Simulation summary

compound & system & functional & remark & minimum W–W bond length [Å] & maximum bond distance r$_{max}$(W–W) [Å] & W–O(ads) bond length [Å] & W–Cl(ads) bond length [Å] \\
\hline
W(110) (clean surface) & surface W atom (bonded to 10 W, and to O and Cl of the adsorbate; 0.1 Å above the adsorbate-free surface's top heavy atom) beside reacted MoOCl4 (split into Cl2Mo (on W), O (on W) and 2 × Cl (on W)), surface coverage 0.88 nm⁻² & r²SCAN+rVV10 & other products may be lower & 2.69 & 3.16 & 2.09 & 2.61 \\